Simulation summary

Q: What does PBEsol give for MgAl2B6 (10-10) in P6/mmm, No. 191 (slab thickness = 4.5 Å)?
A: The surface energy is 2.94 J/m2.